First-principles data

Formula  Functional  Hole mass in the lightest direction [mₑ]  Hole mass in the heaviest direction [mₑ]  Distance from the holes' edge to the other spin's [eV]  Holes' distance to the next band at their edge [eV]  Ratio of r2SCAN's gap to the mean electron mass [eV/mₑ]
rock-salt yttrium(III) nitride  r2SCAN  0.51  0.51  0.00  0.00  2.61